DD-r2SCANH run on BF4H3O (space group P-1) finished: calculated electronic band gap = 14.78 eV
r2SCAN run on Ag3As2Na3 (space group R-3m) finished: calculated electronic band gap = 0.55 eV
TM run on SrCaSSe (space group R3m) finished: calculated electronic band gap = 2.21 eV
HSE06 run on In2LaN5Sc2 (space group Imm2) finished: calculated electronic band gap = 1.77 eV
PBEsol run on CScY (space group P2/m), uniaxial strain ε = +0.8% along [010] finished: calculated electronic band gap = 0.00 eV
PBEsol run on RhAsSe (space group P213), +1.5% biaxial strain in the (111) plane, other dimensions held finished: calculated electronic band gap = 0.76 eV
DD-r2SCANH run on BiLiSr (space group P4/nmm) finished: calculated electronic band gap = 1.34 eV
HSE06 run on BaMnOS (space group P2_1/m), biaxial ε_∥ = +2%, (010) plane finished: calculated electronic band gap = 3.19 eV
revTPSS run on Fe2InNb (space group Fm-3m) (remark: doubtful: the gap is so narrow that the bands may be crossed or inverted) finished: calculated electronic band gap = 0.06 eV
HSE06+D3 run on ordered BCl1.5I1.5 (space group P-6), at 0.5 gigapascals finished: calculated electronic band gap = 3.59 eV
HISS run on HgPtW (space group P4/nmm), lattice fixed to that of WPtAg finished: calculated electronic band gap = 0.00 eV
LDA+SOC run on NbPtTa2 (space group P4/mmm) finished: calculated electronic band gap = 0.00 eV
r2SCAN+rVV10 run on NbSi (space group Pm-3m) finished: calculated electronic band gap = 0.00 eV
MS0 run on H2RbSi (space group C2), biaxial ε_∥ = +1%, (100) plane finished: calculated electronic band gap = 2.66 eV
HSE06 run on MgO4S (space group I-4), +1% axial strain along [001] at fixed cross-section finished: calculated electronic band gap = 7.38 eV
HSE06 run on AsN2SbV4 (space group P-6m2) finished: calculated electronic band gap = 0.00 eV
r2SCAN run on ordered ZnSe0.25Te0.75 (space group R3m) finished: calculated electronic band gap = 1.14 eV
LDA run on O4SiZn2 phase III, [001]–[010] shear strain: +1.5% finished: calculated electronic band gap = 2.68 eV [lab value: unstrained O4SiZn2 (willemite, R-3): band gap = 5.4 eV]
HISS run on CuRuY (space group Imma), biaxial ε_∥ = +2%, (001) plane finished: calculated electronic band gap = 0.00 eV
HSE06 run on c-N4Zr3 (space group I-43d), biaxial ε_∥ = +0.5%, (110) plane finished: calculated electronic band gap = 1.54 eV [lab value: unstrained N4Zr3 (cubic Th3P4 type, I-43d): band gap = 1.6 eV (direct; spectroscopy combined with theory, soft X-ray spectroscopy)]
HSE06 run on CaCdCu4O6 (space group Pmm2) finished: calculated electronic band gap = 0.00 eV
rev-vdW-DF2 run on Hf2Se4Te2Zr (space group P3m1), at 3 gigapascals finished: calculated electronic band gap = 0.00 eV
HSE12s run on Au2CuV (space group I-4m2) (remark: not the ground state) finished: calculated electronic band gap = 0.00 eV
PBEsol run on CrB-type SiSr finished: calculated electronic band gap = 0.00 eV